At the hybrid DFT (HSE06) level, Pb$_2$SnTiO$_6$ [Fm-3m] shows a calculated band gap of 4.12 eV.